Calculated properties

Crystal  Theory  Remark  hop frequency per pathway in the second easiest direction at 25 °C [s⁻¹]  hop frequency per pathway in the second easiest direction at 100 °C [s⁻¹]  hop frequency per pathway in the second easiest direction at 250 °C [s⁻¹]  hop frequency per pathway in the second easiest direction at 400 °C [s⁻¹]
single P adatom on uncoated AlN(10-10)  transition-state theory on rev-vdW-DF2 with r²SCAN+rVV10's prefactor  the same calculation in r2SCAN+rVV10 missed its lab check on barriers  4e-22  3.8e-15  3.5e-07  0.0091
single In_ad on bare, dimerized Ge(100) (buckled, p(2×2))  transition-state theory on HSE06//r²SCAN+rVV10 with r²SCAN+rVV10's prefactor  the same calculation in r2SCAN+rVV10 missed its lab check on barriers; may depend on the cell and k-mesh  1.6e+08  1.1e+09  9.8e+09  3.3e+10
single Ge adatom on uncoated NiAl(110)  transition-state theory on RPBE with r²SCAN+rVV10's prefactor  the same calculation in r2SCAN+rVV10 missed its lab check on barriers  4800  260000  2.4e+07  3e+08
isolated Ge adatom on Mo(211)  transition-state theory on PBEsol with r²SCAN+rVV10's prefactor  the same calculation in r2SCAN+rVV10 missed its lab check on barriers  1.3e-17  1e-11  5.5e-05  0.29
single Al adatom on uncoated GaAs(110)  transition-state theory on HSE06//r²SCAN+rVV10 with r²SCAN+rVV10's prefactor  the same calculation in r2SCAN+rVV10 missed its lab check on barriers  7.7  1800  890000  2.8e+07
isolated Zn adatom on Rh(110)  transition-state theory on r²SCAN+rVV10 with PBEsol's prefactor  this method missed its lab check on barriers; the slab's magnetism may be an artefact  4.3e-07  0.0028  61  16000
isolated Pb adatom on Cu(110)  transition-state theory on PBEsol with r²SCAN+rVV10's prefactor  the same calculation in r2SCAN+rVV10 missed its lab check on barriers  7.6e-07  0.0036  56  12000
one Au adatom on the clean monoclinic ZrO2(-111) surface  transition-state theory on rev-vdW-DF2 with r²SCAN+rVV10's prefactor  the same calculation in r2SCAN+rVV10 missed its lab check on barriers  150000  4.2e+06  1.9e+08  1.5e+09
isolated In adatom on clean wurtzite ZnO(10-10)  transition-state theory on r²SCAN+rVV10  this method missed its lab check on barriers; may depend on the cell and k-mesh  5.7e-09  7.9e-05  4.1  1700
isolated Al adatom on W(100)  transition-state theory on r²SCAN+rVV10  this method missed its lab check on barriers; the slab's magnetism may be an artefact  2.3e-17  2e-11  0.00012  0.66
isolated In adatom on Ru(10-10)  transition-state theory on PBEsol  the same calculation in r2SCAN+rVV10 missed its lab check on barriers  0.025  16  24000  1.4e+06
isolated Cr adatom on Al(110)  transition-state theory on r²SCAN+rVV10  this method missed its lab check on barriers; the adatom is metastable, as it's lower once it enters or rearranges the surface  1.1e-08  0.00015  8.4  3600